As dangling bond (backed by three Ga) near the interface of HfO2 on GaAs(110), 1.3 Å into the GaAs from interface 1, the upper (110) face of GaAs against HfO2, total charge 0, reaction: As• + H2 → As-H + H by RPBE (remark: one path at one site in one model; the released atom ends up bonded, not free; an end point may not be fully relaxed; not checked against measurements) => energy of the final state relative to the neutral passivated site alone and a free H atom -0.67 eV